Calculated properties

At the PW91 level, the (110) facet of tetragonal lanthanum nickel silicide (LaNiSi) (#109) (5.9 Å film) shows a density of states N(E) averaged over approximately EF ± 0.2 eV of 0.835 states/eV per atom.